First-principles data

Formula, Space group, Case, Method, Remark, Result, observed
Ni4As3Bi, Imm2, "(100) surface, 5.5 Å film", r²SCAN, -, N(E) within ~0.2 eV of EF 0.435 states/eV per atom, -
SnSi5, P3m1, -, PBE, -, a 4.001 Å; lattice constant c 9.852 Å; density 3.151 g/cc; nearest-neighbor distance averaged over all atoms 2.401 Å; mean Sn–neighbor distance (4 nearest neighbors) 2.550 Å, -
CdBe3SSe3, No. 160, -, PBE0@PBE, -, theoretical largest spacing between adjacent energy levels near the Fermi level 4.144 eV; theoretical energy separation between the highest filled and lowest empty states 4.144 eV, -
GaAlPSb, R3m, "(11-20) surface, 8.3 Å film", r²SCAN, -, ionization potential 5.26 eV, -
YAlO3, Pnma, "(100) surface, 8.0 Å film", revPBE, -, electron affinity 2.55 eV, -
L12 NbCo3, Pm-3m, "neutral Nb vacancy, 32-atom cell", PBE, -, N(E) within ~0.4 eV of EF 1.033 states/eV per atom; degree of spin polarisation around EF -45.66 %; total spin moment per cell 17.37 Bohr magnetons; largest on-site spin moment 1.090 Bohr magnetons, -
3R-AgNiO2, R-3m, "neutral Ag-on-Ni antisite, 28-atom cell, from the pure elements", PBE, -, energy of formation 2.78 eV, -
Ga2SeS, No. 156, "Te(S) center (site 1 of 2), on 1 of 8 sublattice sites", HSE06, -, theoretical largest spacing between adjacent energy levels near the Fermi level 1.890 eV; theoretical energy separation between the highest filled and lowest empty states 1.890 eV, -
TiNbC, No. 156, "Ta(Nb) center, on 1 of 9 sublattice sites", MACE-MPA-0 (machine-learned potential), -, ΔE_sub -0.11 eV, -
3R-MoSe2, No. 160, "neutral Va(Mo) center, supercell of 36 atoms, under selenium-rich conditions", LDA, doubtful: it includes the strain energy of another functional's geometry, energy of formation 3.92 eV, -
Fe2O3 (0001) surface, No. 167, 4.4 Å slab, rigid-ion Morse (force field), -, E_surf 3.64 J/m^2, "Fe2O3 (haematite, R-3c): mean surface energy = 1.357 J/m² (surface free energy in vacuo)"
hexagonal graphite (C), -, -, rev-vdW-DF2, -, a 2.468 Å; lattice constant c 6.596 Å; density 2.292 g/cc; nearest-neighbor distance averaged over all atoms 1.425 Å; mean interlayer d-spacing 3.298 Å, "a = 2.461, c = 6.707 Å (graphite (A9)), density = 3.51 g/cm³ (lonsdaleite)"
Y2Al3N5, R-3m, "neutral Y vacancy, 40-atom cell", PBEsol, -, mean radial displacement of the defect's first coordination shell (positive outward) 0.083 Å; maximum host-atom displacement 0.116 Å, -
MgGeO3 (0 0 1) surface, No. 12, 17.8 Å slab, LDA, doubtful: it includes the strain energy of another functional's geometry, E_surf 1.11 J/m^2, -
InAlNSb, No. 160, -, PET-OMAD-S (machine-learned potential), -, atomic volume 21.4 Å3/atom, -
Zn3S2Se, No. 4, -, LDA, -, theoretical largest spacing between adjacent energy levels near the Fermi level 1.643 eV; theoretical energy separation between the highest filled and lowest empty states 1.643 eV, -